Calculated properties

HfSn3O8 (C2/m), N dopant on an O site (N(O)) (site 3 of 3), dopant: N, 6.25% | PBE | computed widest gap near the Fermi level: 0.980 eV | computed gap between filled and empty levels: 0.980 eV
Bi4Se3Te3 (Cm), neutral Te vacancy (site 1 of 3), 30-atom cell | HSE06 | computed widest gap near the Fermi level: 0.464 eV | computed gap between filled and empty levels: 0.464 eV
PZT 50/50 (Pm) | HSEsol | computed widest gap near the Fermi level: 3.643 eV | computed gap between filled and empty levels: 3.643 eV
LiAuO (Cmme), neutral Au vacancy defect (Vac(Au)), 24 atoms/cell | PBEsol | computed widest gap near the Fermi level: 1.641 eV | computed gap between filled and empty levels: 0.000 eV
lithium metasilicate (Cmc2_1) | LDA | computed widest gap near the Fermi level: 5.275 eV | computed gap between filled and empty levels: 5.275 eV
calcite-type AlBO3 (R-3c), Pb substituting for Al, 1 in 8 | HSE06@PBE | computed widest gap near the Fermi level: 4.511 eV | computed gap between filled and empty levels: 1.092 eV | net spin moment of the cell: 0.992 μB | largest spin moment on one atom: 0.277 μB
Y3ScO6 (P3m1), N dopant on an O site (N(O)) (next to 4 Y), 1-in-18 replacement | HSEsol | computed widest gap near the Fermi level: 2.737 eV | computed gap between filled and empty levels: 1.928 eV | net spin moment of the cell: 1 μB | largest spin moment on one atom: 0.517 μB
magnesite (magnesium carbonate) (R-3c) | vdW-DF-cx | computed widest gap near the Fermi level: 5.011 eV | computed gap between filled and empty levels: 5.011 eV